Q: What does HSE06-D3(BJ)//r2SCAN+rVV10 give for the reaction O-[C2H5]* + MoO2Cl2 → O-MoO2Cl* + [C2H5]Cl at a full inhibitor layer of iodoethane (bound by EtI + H* → C2H5* + HI; 4.5 per nm²) on amorphous Al2O3 with 7.2 OH per nm² (1.11 nm² cell) (remark: not checked against measurements; one patch of a glass that a learned potential made; the slab has a lower form)?
A: The ΔE_r for forming the adsorbed products from the non-interacting reactants is -1.11 eV and the net reaction energy with reactants and products at infinite separation is -1.28 eV.

Q: What does r2SCAN+rVV10//rev-vdW-DF2 give for cyclo[CH2CH2CH2CH2CH2CH2]_ads → cyclo[CH2CH2CH2CH2CH2CH]_ads + H_ads at the molybdenum (110) surface (remark: not checked against measurements)?
A: The reaction energy relative to isolated adsorbed species, without coadsorbate interactions is -0.45 eV.